Simulation summary

Within r²SCAN, B_i near the SiO2/Si3N4 interface (1.1 Å into the amorphous Si3N4 from interface 2, bonded to 1 N + 2 O at charge +3, bonded to 1 N + 1 O + 1 Si at charge -1) (remark: one site in one model; shallow levels aren't counted; includes a wider rearrangement of the stack; its rebonding leaves an atom further out short of a bond) is found to have a lowest-formation-energy charge state with the Fermi level at the valence band edge of amorphous Si3N4 of 3 e and a defect charge state with the Fermi level at the conduction band edge of amorphous Si3N4 of -1 e.